{"compound": "Sn/Cu(111) (single adatom, B step, triangular microfacet)", "method": "transition-state theory on RPBE with r²SCAN+rVV10's prefactor", "remark": "the same calculation in r2SCAN+rVV10 missed its lab check on barriers; the prefactor is assumed, and may be tenfold off; only a scale, as the barrier is under 3 kT", "rate constant k(25 °C) per path for descent of the step by the exchange mechanism [s⁻¹]": 5.7e+10, "rate constant k(100 °C) per path for descent of the step by the exchange mechanism [s⁻¹]": 1e+11, "rate constant k(250 °C) per path for descent of the step by the exchange mechanism [s⁻¹]": 2.1e+11, "rate constant k(400 °C) per path for descent of the step by the exchange mechanism [s⁻¹]": 3e+11}
{"compound": "a single Ru adatom at a B step (with a triangular microfacet) of Au(111)", "method": "transition-state theory on r²SCAN+rVV10", "remark": "this method missed its lab check on barriers; the adatom is metastable, as it's lower once it enters or rearranges the surface; the prefactor is assumed, and may be tenfold off; only a scale, as the barrier is under 3 kT", "rate constant k(25 °C) per path for descent of the step by the exchange mechanism [s⁻¹]": 6.2e+11, "rate constant k(100 °C) per path for descent of the step by the exchange mechanism [s⁻¹]": 8e+11, "rate constant k(250 °C) per path for descent of the step by the exchange mechanism [s⁻¹]": 1.1e+12, "rate constant k(400 °C) per path for descent of the step by the exchange mechanism [s⁻¹]": 1.3e+12}